DFT results

HSE06 predicts that a substitutional Nb impurity at the Si site in alpha-quartz silica (charge 0, spin 1/2, about C2 symmetry, nucleus: Nb with 4 O at 1.89 to 1.90 Å, part of the defect and with the most spin) (remark: transition-metal guests' couplings missed their lab check; much of the isotropic part may be the PAW potential's error; the PAW potential put a test molecule's isotropic part far off; the orbital term is left out, and may be large) has an isotropic part of the ⁹³Nb hyperfine tensor of 241 MHz.